Calculated properties

Task: estimate the ωB97M-V with measured sublimation enthalpies result for the reaction MoO2I2(g) + 3 CH3OH(g) → Mo(s) + 3 HCHO(g) + 2 H2O(g) + 2 HI(g) (remark: this method missed its lab check).
Answer: reaction enthalpy at 298 K 1.78 eV

Q: What does r2SCAN meta-GGA give for a native aluminum interstitial in AlN (energetically preferred configuration in each charge state) (remark: not checked against measurements)?
A: The transition level above valence band (+1/0) is 4.44 eV, the pressure coefficient of the transition level's height above the valence band (+1/0) is 10 meV/GPa and the pressure coefficient of the transition level's depth below the conduction band (+1/0) is 32 meV/GPa.

Q: What does rev-vdW-DF2 give for NiCl adsorbed on NiAl(110) exposing both Al and Ni atoms (remark: this method missed its lab check)?
A: The formation energy (against Ni(s), HCl(g) and H2(g)) is -0.48 eV.

Task: estimate the r2SCAN+rVV10 on rescaled rev-vdW-DF2 geometries result for substitutional B on one Sc site 4.8 Å below the Sc-terminated ScSi(010) surface (axes c < a < b, B relaxes off the site) (remark: the same calculation in rev-vdW-DF2 missed its lab check on pure metals; run without spin, though it may be magnetic).
Answer: substitution energy (B taken from gaseous BH3 minus 3/2 H2, Sc returned to solid Sc) 3.31 eV

Task: estimate the transition-state theory on rev-vdW-DF2//r2SCAN+rVV10 result for the reaction O-H* + Ru(EtCp)2 → O-Ru(EtCp)* + EtCpH (Ru(EtCp)2 = bis(ethylcyclopentadienyl)ruthenium) at a full inhibitor layer of dichlorodimethylsilane (bound by SiMe2Cl2 + H* → SiC2H6Cl* + HCl; 2.8 per nm²), less one molecule per cell, on non-crystalline SiO2 with 4.1 surface OH groups per square nanometer (at a gas pressure of 10 Pa, in a 1.45 nm² simulation cell) (remark: not checked against measurements; one patch of a glass that a learned potential made; the slab has a lower form; with estimated vibrations).
Answer: Arrhenius activation energy of the reaction from the adsorbed state (250 °C) 2.46 eV, log10 of the rate constant of the reaction from the adsorbed state in s⁻¹ (250 °C) -12.6, log10 of the reverse rate constant in s⁻¹ (250 °C) 7.4, Arrhenius activation energy of desorption of the gaseous product (250 °C) 0.62 eV, log10 of the rate constant of desorption of the gaseous product in s⁻¹ (250 °C) 11.7 and log10 of the reaction probability per collision (250 °C) -24.7

Task: estimate the DD-r2SCAN result for Ti on Hf's site in HfO2 in Pca21 (net spin 0 μB at charge 0 and 1 μB at charge -1) (remark: such values missed their lab check).
Answer: emission width at 0 K (electron capture at charge 0) 0.59 eV and emission width at 0 K (hole capture at charge -1) 0.55 eV

Q: What does harmonic transition-state theory on RPBE//rev-vdW-DF2 give for the dissociation of adsorbed PO into adsorbed O and P on Si-terminated NbSi2(10-12)?
A: The log10 of the forward rate constant in s⁻¹ (200 °C) is 11.4, the log10 of the forward rate constant in s⁻¹ (300 °C) is 11.7 and the log10 of the forward rate constant in s⁻¹ (400 °C) is 11.9.

Task: estimate the HSE06 hybrid DFT result for V_O near the interface of orthorhombic Hf0.5Zr0.5O2 with its (100) face on amorphous SiO2 (0.3 Å into the orthorhombic Hf0.5Zr0.5O2 from interface 1, at a site bonded to 1 Hf + 1 Si + 1 Zr, Fermi level at the VBM of orthorhombic Hf0.5Zr0.5O2, against O2 molecules) (remark: one site in one model; not checked against measurements).
Answer: formation energy (charge +2) -2.27 eV, formation energy (charge +1) 2.37 eV, formation energy (charge 0) 5.44 eV, formation energy (charge -1) 10.47 eV and formation energy (charge -2) 15.52 eV

Task: estimate the r2SCAN meta-GGA result for interstitial H (charge 0; as H on metal; nearest metals Zn at 1.8 Å, Zn at 2.3 Å, In at 3.2 Å, Ga at 3.2 Å and In at 3.3 Å) in amorphous form of InGaZnO4 (remark: not checked against measurements; a learned potential made the glass; the structure isn't a minimum in HSE06; this form is never the stable one in HSE06).
Answer: standard deviation of the whole ESR pattern from In, Ga and H hyperfine splittings 18.7 mT, standard deviation of the whole ESR pattern from In, Ga and H hyperfine splittings (without the nucleus that adds most) 3.3 mT and participation ratio of the spin (as a share of a cell of about 170 atoms) 0.031

Q: What does rev-vdW-DF2 give for Ti(CH3)(NH)Cl3 adsorbed on TiN(100) exposing both N and Ti atoms (remark: this method missed its lab check)?
A: The formation energy (against Ti(s), CH4(g), HCl(g), NH3(g) and H2(g)) is -6.23 eV.

Q: What does DFT (PBEsol) give for Sc2Os5B4 in Pbam, No. 55 (structure optimized with r2SCAN, axes chosen so that b > a > c)?
A: The ballistic conductance per area (across the (001) plane) is 0.164 ×10¹⁵ S/m², the ballistic conductance per area (across the (100) plane) is 0.124 ×10¹⁵ S/m², the ballistic conductance per area (across the (010) plane) is 0.199 ×10¹⁵ S/m², the ballistic conductance per area (across the (110) plane) is 0.162 ×10¹⁵ S/m², the ballistic conductance per area (across the (101) plane) is 0.160 ×10¹⁵ S/m² and the ballistic conductance per area (across the (011) plane) is 0.170 ×10¹⁵ S/m².

Q: What does PBE0-D3(BJ)//ωB97X-D3(BJ) give for the gas-phase dissociative electron attachment e⁻ + SiPh(OMe)3 → SiPh(OMe)2 + OCH3⁻ (remark: not checked against measurements)?
A: The thermochemical threshold energy at 0 K is 3.56 eV.